At the DFT-PBEsol level, hexagonal InGaO3 in P63/mmc (+1.6% uniaxial strain along [0001]) (remark: doubtful) shows a lattice thermal conductivity perpendicular to the c axis at 300 K of 22.23 W/mK.